DFT results

Calculations on triclinic MgMn8Si10O30 (space group P1) with hybrid DFT (HSE06) (remark: the magnetic order is undecided) yield a net magnetization of 0.0 Bohr magnetons per atom.

With r²SCAN+U, we obtain for cupromolybdite (Cu3Mo2O9) a net magnetization of 0.0 Bohr magnetons per atom.

Calculations on cubic DyZn (space group Pm-3m) with DFT (r2SCAN) (remark: 4f moments left out) yield a net magnetization of 0.0 Bohr magnetons per atom.

Experiment gives GdNi4B (P6/mmm) a saturation moment per atom of 1.17 μB. With DFT (r2SCAN), we obtain for hexagonal GdNi4B (space group P6/mmm) a net magnetization of 1.2 Bohr magnetons per atom.

Calculations on monoclinic BaSiP2 (space group C2/c) with hybrid DFT (HSE06) yield a net magnetization of 0.0 Bohr magnetons per atom.

With DFT (r2SCAN), we obtain for orthorhombic Ti3Os (space group Immm) a net magnetization of 0.0 Bohr magnetons per atom.

With DFT (r2SCAN), we obtain for orthorhombic Sr2Al3Si (space group Pmm2) a net magnetization of 0.0 Bohr magnetons per atom.

Calculations on rhombohedral Sr6BiAl(BO3)6 (space group R-3) with DFT (r2SCAN) yield a net magnetization of 0.0 Bohr magnetons per atom.

With DFT (r2SCAN), we obtain for rhombohedral CaMgS2 (space group R-3m) a net magnetization of 0.0 Bohr magnetons per atom.

With r²SCAN+rVV10, we obtain for hexagonal BaAl(BO3)F2 (space group P63/m) a net magnetization of 0.0 Bohr magnetons per atom.

With r²SCAN+rVV10, we obtain for cubic Mg6TiO8 (space group Fm-3m) a net magnetization of 0.0 Bohr magnetons per atom.

Calculations on monoclinic Sc3Se2S2 (space group C2/m) with DFT (r2SCAN) yield a net magnetization of 0.0 Bohr magnetons per atom.